DFT results

Q: What does MACE-MPA-0 (machine-learned potential) give for the NbVB (100) surface (space group I4/mmm) (4.9 Å thick layer)?
A: The surface energy per unit area is 2.87 J m⁻².